Simulation summary

crystal, space group, system, theory, remark, result
amorphous In-Ga-Zn oxide (In:Ga:Zn = 2:1:3), -, "O atom (neighbours Ga at 1.82 Å (which has 4 O), Zn at 1.99 Å (4 O), Zn at 2.04 Å (5 O), Zn at 2.23 Å (5 O)), defect-free, quenched sample 5, 1 eV broadening, energy scale calibrated to ZnO's measured peak", r²SCAN with half a core hole, not checked against measurements; a learned potential made the glass, absolute height of the 1st of 3 peaks in the oxygen K-edge absorption spectrum 1.35 Mb; σ_abs at O K-edge peak 2 of 3 1.12 Mb; photoabsorption cross-section σ at the 3rd of 3 O K-edge peaks 0.50 Mb
"Sn:Hf0.5Zr0.5O2 in the antipolar Pbca phase, 6.25 cation% Sn", -, "in-plane cell vectors of the polar phase's (001) plane scaled by -2% biaxial strain, own orientation of lowest energy, one special quasi-random Hf15Zr15Sn2O64 cell", r²SCAN+rVV10, -, average volume per cation 33.30 Å^3; mean biaxial stress (tension positive) 0.7 GPa
zinc-blende InP, F-43m, "Na on In's site, charge -1, spin 1/2, about C3v symmetry, nucleus: In with 4 P at 2.55 to 2.56 Å, 6.18 Å from the atom with the most spin, mean of 3 alike", PBEsol on HSE06 geometries, the isotropic part lacks core polarization, ¹¹⁵In isotropic hyperfine constant -0.66 MHz; ¹¹⁵In dipolar hyperfine coupling T (A∥ = A_iso + 2T) 3.61 MHz
Pt, Fm-3m, "open step along [11-2] on the (111) surface, unreconstructed, one layer high, from the vicinal (354) surface with terraces 11.1 Å wide", RPBE on rescaled PBEsol geometries, the same calculation in r2SCAN+rVV10 missed its lab check, step energy per repeat unit along the edge 491 meV; formation energy per unit length of step edge 100.4 meV/Å
pristine ruthenium (0001) substrate, -, "Si atom (bonded to 2 H and 2 N) of intact adsorbed SiH2(NHtBu)2, adsorbed at an areal density of 0.63/nm²", r²SCAN ΔSCF on r²SCAN+rVV10 geometries, "not checked against measurements; at best metastable, as a reacted form is lower", "core-level Si 2p3/2 binding-energy shift (relative to Si bonded to 2 H and 2 N in gaseous SiH2(NHtBu)2, after adding the adsorbate-free surface's work function) -0.26 eV; initial-state part of the Si 2p3/2 shift (relative to Si bonded to 2 H and 2 N in gaseous SiH2(NHtBu)2, after adding the adsorbate-free surface's work function) 1.05 eV; final-state (screening) part of the Si 2p3/2 shift (relative to Si bonded to 2 H and 2 N in gaseous SiH2(NHtBu)2, after adding the adsorbate-free surface's work function) -1.31 eV"
gas-phase oxygen transfer Rh(EtCp) + N2O → RhO(EtCp) + N2, -, -, ωB97X-D3(BJ), -, "ΔS‡(298 K, 1 bar) from separated reactants on the triplet surface -153.3 J/(mol K); zero-point energy contribution to the activation enthalpy relative to the separated reactants on the triplet pathway -5.0 kJ/mol"
HI* → H* + I* on I-precovered Mo(321) (6.3 I atoms/nm²), -, cell cross-section 1.11 nm^2, rev-vdW-DF2, not checked against measurements; an adsorbed state may be short-lived, "energy change of the surface reaction, each species adsorbed on its own -1.86 eV"
N-decorated V_O near the interface of La-doped HfO2/SiO2 on Si(001), -, "interface 2, first SiO2/HfO2 contact, 0.2 Å inside a-HfO2", HSE, one site in one model; one charge is only metastable; this method missed its lab check, thermodynamic charge-state transition energy (+1/0) from the top of the silicon valence band -1.59 eV; thermodynamic charge-state transition energy (0/-1) from the top of the silicon valence band -0.30 eV
monoclinic Ga2O3, -, "pair made of F substituting for O and Li substituting for Ga, charge +1, spin 1, on the Ga site with 4 O at a mean 1.84 Å and the O site with 3 Ga at a mean 1.91 Å, about Cs symmetry, nucleus: O with 2 Ga at 1.89 to 2.01 Å and 1 Li at 1.93 Å, with the most spin, mean of 2 alike", r²SCAN on HSE06 geometries, in a test radical the isotropic part was over 25% off the all-electron value, isotropic hyperfine interaction with the oxygen-17 nucleus -51.4 MHz; electron–nuclear dipolar coupling constant T for ¹⁷O (A∥ = A_iso + 2T) -57.6 MHz
otherwise uncovered (110) GaAs at a lateral lattice strain of +3.0%, -, "reaction CH3* + H* → CH4(g) (recombinative desorption) at two bonded surface atoms (Ga-CH3 and As-H), periodic surface cell, 1.44 nm²", transition-state theory on HSE06-D3(BJ)//r²SCAN+rVV10, r2SCAN+rVV10 missed its lab check on barriers; a higher saddle may lie on the way, "decadic logarithm of the kinetic constant for passing over the barrier, k in s⁻¹, at 400 °C 0.9; decadic logarithm of the kinetic constant for passing over the barrier, k in s⁻¹, at 550 °C 3.1; decadic logarithm of the kinetic constant for passing over the barrier, k in s⁻¹, at 700 °C 4.6"
dissociation of adsorbed CH3CH2CH3 into adsorbed CH3CHCH3 and H on W(110), -, -, RPBE//rev-vdW-DF2, not checked against measurements, "energy change of the surface reaction, each species adsorbed on its own -0.04 eV"
zircon (ZrSiO4), -, vanadium substituting for Si, HSE, -, "r_min(V–O), charge state q = -2 1.89 Å; distance of the V atom from the lattice site, charge -2 0.01 Å"
"SiH(NMe2)3 adsorbed on hydroxylated bixbyite In2O3(111), with 3.4 bridging OH per nm²", -, "coverage 0.56 per nm², reacted: split into SiC4H12N2 (on O) and C2H7N (unbound), 1 Si-H and 1 Si-N bonds opened and 1 N-H bond formed", RPBE-D3//r²SCAN+rVV10, "not checked against measurements; electrons probably enter the slab's conduction band, so it's sensitive to the cell and method; other products may be lower", reactive adsorption energy from the gas (negative if exothermic) -2.29 eV
single adatom of Ti at a step of type A (square microfacet) on Mg(0001), -, -, transition-state theory on RPBE with r²SCAN+rVV10's prefactor, "the same calculation in r2SCAN+rVV10 missed its lab check on barriers; the adatom is metastable, as it's lower once it enters or rearranges the surface", hop frequency per pathway for crossing the descending step at 25 °C 2300 s⁻¹; hop frequency per pathway for crossing the descending step at 100 °C 150000 s⁻¹; hop frequency per pathway for crossing the descending step at 250 °C 1.8e+07 s⁻¹; hop frequency per pathway for crossing the descending step at 400 °C 2.6e+08 s⁻¹
gaseous CrCpF, -, name: (cyclopentadienyl)fluorochromium, G0W0@ωB97X-D3(BJ)//ωB97X-D3(BJ), not checked against measurements, "electron binding energy of occupied level 13, numbered downward from the highest with degenerate levels taken together 18.0 eV; electron binding energy of occupied level 14, numbered downward from the highest with degenerate levels taken together 18.5 eV; electron binding energy of occupied level 15, numbered downward from the highest with degenerate levels taken together 23.0 eV; electron binding energy of occupied level 16, numbered downward from the highest with degenerate levels taken together 27.4 eV; electron binding energy of occupied level 17, numbered downward from the highest with degenerate levels taken together 33.7 eV"
gas-phase oxidative addition RhCp(CO) + H2S → RhHCp(SH)(CO), -, -, transition-state theory with Eckart tunneling on r²SCAN-D4//ωB97X-D3(BJ), "the same calculation in ωB97M-V missed its lab check on rates; in ωB97M-V at 300 °C it's limited by collisions, so only an upper bound; overstated, as the saddle lies below the reactants; may be far slower at low pressure", base-10 logarithm of the limiting high-pressure rate constant k∞ in cm³ molecule⁻¹ s⁻¹ at 100 °C -9.4; base-10 logarithm of the limiting high-pressure rate constant k∞ in cm³ molecule⁻¹ s⁻¹ at 200 °C -9.3; base-10 logarithm of the limiting high-pressure rate constant k∞ in cm³ molecule⁻¹ s⁻¹ at 300 °C -9.3; base-10 logarithm of the limiting high-pressure rate constant k∞ in cm³ molecule⁻¹ s⁻¹ at 400 °C -9.3
layered hexagonal (held flat) GaN with Mg on 16.7% of the cation sites and Zr on 16.7% of the cation sites, -, "clamped to the wurtzite phase's (0001) plane at -2% biaxial strain, one quasi-random Ga32Mg8Zr8N48 cell", HSE06 on r²SCAN+rVV10 geometries, not checked against measurements, "highest occupied level with respect to that of the wurtzite film, using the anions for alignment 0.35 eV; lowest unoccupied level with respect to that of the wurtzite film, using the anions for alignment 0.14 eV"
transition state of the gas-phase addition MoO2Br2 + SiCl(CH3)3 → MoO(Si(CH3)3(O))Br2Cl, -, singlet pathway, ωB97X-D3(BJ), -, imaginary-mode wavenumber (magnitude) 191 1/cm; Hirshfeld charge of the first reactant fragment -0.07 e
gaseous CoI2, -, name: cobalt diiodide, G0W0@ωB97X-D3(BJ)//ωB97X-D3(BJ), not checked against measurements, "electron binding energy of occupied level 13, numbered downward from the highest with degenerate levels taken together 21.1 eV; electron binding energy of occupied level 14, numbered downward from the highest with degenerate levels taken together 21.2 eV; electron binding energy of occupied level 15, numbered downward from the highest with degenerate levels taken together 21.4 eV"
H2_ads + O_ads -> OH_ads + H_ads on Mo5Si3(110) (Si-terminated), -, -, optB88-vdW//rev-vdW-DF2, the same calculation in rev-vdW-DF2 missed its lab check; DFT didn't follow the whole path, activation energy Ea (reference: reactants adsorbed separately) 0.99 eV
"monoclinic HfO2, space group P21/c, with Al on 12.5% and Mo on 6.25% of cation sites", -, "zero pressure, one Hf26Al4Mo2O64 SQS", DFT-LDA, not checked against measurements, energy relative to the polar orthorhombic Pca2_1 phase -64.5 meV per formula unit
aqueous [CeBr(H2O)8]³⁺, -, "tricapped trigonal prismatic, singlet", ωB97M-V/SMD//B3LYP-D4 with 12 explicit outer waters, -, Σq_IAO(outer H2O) 0.85 e
RuTi, "Pm-3m, No. 221", "interstitial Cl atom, most stable position, Cl coordination: 2 Ru + 4 Ti, Cl precursor: HCl, by-product: H2", PBEsol on rescaled r²SCAN geometries, not checked against measurements, energy of solution ΔE_sol (ZPE not included) 5.71 eV; ZPE-corrected solution energy (ZPE from r2SCAN) 5.74 eV
aqueous-phase oxidation of the silicon–germanium bond in Si(GeH3)3-GeH3 (a model cluster for SiGe) using H2O2 as the oxidant along with HCl, -, "one-step oxidation mechanism, with 3 additional explicit waters, etchant as a preformed complex at 1 M", ωB97M-V/SMD//B3LYP-D4, "this method missed its lab check; probably too high, as this functional overestimates saddles with a long O-O bond; ωB97M-V's barriers for Ge and SiGe are far above those from measured etch rates", "gas-phase electronic contribution to the activation free energy at 25 °C 81.9 kJ/mol; ΔΔG‡_solv (continuum model, 25 °C) 15.2 kJ/mol; ΔZPVE term in ΔG‡ (25 °C) -1.2 kJ/mol; thermal enthalpy term ΔH‡_therm of the Gibbs energy of activation at 25 °C 1.4 kJ/mol; −TΔS contribution to ΔG‡ at 25 °C 54.0 kJ/mol"
IrO2, P42/mnm, In migration by the interstitial mechanism, PBEsol on r²SCAN geometries, not checked against measurements; a structure wasn't relaxed in its final electronic state; too small to resolve in some methods, migration energy along [001] 0.01 eV; migration barrier in all three dimensions 1.31 eV
interstitial Re inside the layer in free-standing monolayer 2H-MoS2, -, -, HSE, -, "preferred charge state when the Fermi level lies at the middle of the band gap 0.00 e; largest stable q (signed) 1 e; stable charge state, min. -1 e"
amorphous HfO2 surface at a coverage of 6.7 OH per nm², -, "N atom (bonded to 2 H and C, and to Hf of the surface) of intact adsorbed tBuNH2, adsorbed at an areal density of 0.84/nm²", PBEsol ΔSCF on r²SCAN+rVV10 geometries, "its lab check passed, but had no case like this; one small patch, and a learned potential made the glass", "N 1s core-level binding energy (CLBE, from the surface's pre-adsorption vacuum level, aligned to one measured peak) 404.15 eV"
glassy Zn2SiO4, -, "reaction Si-O + H2 → Si-H + H-O of one molecule with one Si-O bond, transition state (‡), representative 1.61 Å Si–O bond, Si with 4 O, departing O with 1 Si and 2 Zn at 118° and 148° to the bond", r²SCAN+rVV10, a learned potential made the glass; other bonds change too; reducing the cations instead may be far more favourable; the highest of 2 saddles; the attacked bond doesn't fully break; a higher saddle may lie on the way, Si–O distance for the scissile bond (attacked to departing atom) 1.85 Å; distance of the molecule's attacking hydrogen atom from the attacked silicon atom 1.63 Å; d(H_attacking–H_transferred) 2.12 Å; distance between the leaving-group oxygen and the transferring hydrogen 0.98 Å
dissociation of adsorbed IrH(PF3)4 into adsorbed Ir(PF3)4 and H on O-precovered Ir(111) (5.0 O atoms per nm²), -, cell cross-section 1.61 nm^2, harmonic transition-state theory on optB88-vdW//rev-vdW-DF2, the same calculation in rev-vdW-DF2 missed its lab check on clean surfaces' barriers; a pose with a barely broken bond is lower; an adsorbed state may be short-lived; the saddle is mainly another motion than the bond's breaking, "log₁₀(k_−1/s⁻¹), reverse step, per site with θ = 1 for each reacting adsorbate, T = 300 °C 13.1"
HfZrO4, "Pc, No. 7", "pair made of Al substituting for Hf and C substituting for O, polar orthorhombic phase, Hf and Zr in alternate (001) planes, charge +3, at a 3-fold site of O, C1 symmetry, atom: the defect's Al, with 4 O, 1 C, 1 Hf and 1 Zr as neighbours", r²SCAN, -, largest principal self-force constant with all other atoms frozen 30.2 eV/Å²; second-largest eigenvalue of the single-atom Hessian (all other atoms frozen) 24.4 eV/Å²; lowest eigenvalue of the single-atom Hessian (all other atoms frozen) 14.3 eV/Å²
amorphous InGaZnO4 quenched at 3 K/ps, -, "O atom (bonded to 2 In and 2 Ga; 2.73 Å from the defect) at an O vacancy holding one H (charge -1; as H on metal; the missing O was bonded to 3 Ga; nearest metals Ga at 1.7 Å, Ga at 2.0 Å, Ga at 2.2 Å, Ga at 3.0 Å and Zn at 3.3 Å)", r²SCAN, "such values missed their lab check; a learned potential made the glass; metals trap two of the electrons, and in HSE06 such forms are almost never as stable as charge +1", NQCC C_Q for ¹⁷O 4.37 MHz; asymmetry parameter of the nuclear quadrupole interaction 0.29
ZnSe, "F-43m, No. 216", "Zn-site Cu in the core of the 30° Zn-core Shockley partial, Burgers vector 1/6⟨112⟩, line along ⟨110⟩, glide plane (111), core structure: glide set, unreconstructed, one defect per 16.0 Å of line", r²SCAN, -, "nearest-neighbor distance of Cu in bulk, q = -1 2.41 Å; Lowdin charge of Cu, bulk defect in charge state -1 0.65 e"